When a two-dimensional structure of molybdenum diselenide is calculated with MS2, the conduction-band effective mass is 0.52 m₀. We ran MACE-MPA-0 (machine-learned potential) on CdHgCa2S4 (P3m1) and found that its c44 is 3.81 GPa, its Poisson's ratio ν_H in the Hill approximation is 0.414, its longitudinal sound velocity v_l (polycrystalline) is 3.673 km s⁻¹, its transverse wave speed c_T in a polycrystalline solid is 1.406 km s⁻¹ and its Debye characteristic temperature from elastic data is 154.1 K. We ran DFT (PBE) on HfTiVN3 (P3m1) (remark: doubtful) and found that its cell volume per atom is 10 Å³ per atom. When a sheet of HfZrSe4 (-1.5% uniaxial strain along a shortest lattice vector) is calculated with DFT (PBEsol), the E(ε) − E(0) is 2.172 meV per atom and the uniaxial membrane stress (negative in compression) is -1.106 N/m. We ran SCAN on monoclinic ordered In0.25Ga0.5Al0.25As (Pm) (under uniaxial strain of +0.8% in the [010] direction) and found that its theoretical band gap is 0.8 eV. We ran MACE-MPA-0 (machine-learned potential) on orthorhombic TaWN2 (Pmm2) (+1% equibiaxial strain in (010), other strain components zero) and found that its lowest zone-centre optic mode frequency (negative when imaginary) is 109.6 cm⁻¹. We ran SevenNet-l3i5 (machine-learned potential) on trigonal ordered HgSe0.5Te0.5 (P3m1) and found that its c44 is 9.02 GPa, its Poisson's ratio ν_H in the Hill approximation is 0.373, its longitudinal sound velocity v_l (polycrystalline) is 2.607 km s⁻¹, its transverse wave speed c_T in a polycrystalline solid is 1.174 km s⁻¹ and its Debye characteristic temperature from elastic data is 121.6 K. We ran PBE+D3(BJ) on CsMgF3 (Pm-3m) and found that its direction-averaged hole mass m_h (harmonic mean) is 1.368 m₀. When monoclinic ordered Ba0.5Sr0.5Hf0.5Ti0.5O3 (Cm) (under uniaxial strain of -2% in the [001] direction) is calculated with PET-MAD-S 1.6 (machine-learned potential), the cell volume per atom is 13 Å³ per atom. We ran DFT (PBEsol) on hexagonal Co6TiSiGe5 (P6mm) (external pressure of 10 GPa) and found that its unit-cell edge length a is 4.848 angstrom, its length of lattice vector c is 7.553 angstrom, its density is 8.562 g/cc, its mean nearest-neighbor separation is 2.381 angstrom, its shortest bond length from Co to its first coordination sphere is 2.343 angstrom and its largest Co–ligand distance in the first coordination shell is 2.523 angstrom. We ran HSE06@PBE on trigonal Sr3Zr2HfO9 (P-3m1) and found that its theoretical E_g (direct) is 5.518 eV. We ran PET-OMat-S (machine-learned potential) on hexagonal TiMoN2 (P63/mmc) and found that its lowest zone-centre optic mode frequency (negative when imaginary) is 121.1 cm⁻¹. We ran GLLB-SC on monoclinic ordered W0.75Mo0.25Se1.5Te0.5 (Pm) (remark: doubtful) and found that its conduction-band effective mass is 0.67 m₀. When PtReTe4 (P2/m) is calculated with DFT (PBEsol), the theoretical band gap is 0.0 eV. When monoclinic Mo4GaSe4S4 (Cm) (under uniaxial strain of -2.25% in the [001] direction) is calculated with DFT (PBEsol), the unit-cell edge length a is 11.93 angstrom, the unit-cell parameter b is 7.054 angstrom, the length of lattice vector c is 6.772 angstrom, the density is 6.278 g/cc, the mean nearest-neighbor separation is 2.361 angstrom and the shortest bond length from Mo to its first coordination sphere is 2.319 angstrom. We ran MACE-MPA-0 (machine-learned potential) on monoclinic HfGeSiN4 (Pm) and found that its lowest zone-centre optic mode frequency (negative when imaginary) is 56.58 cm⁻¹.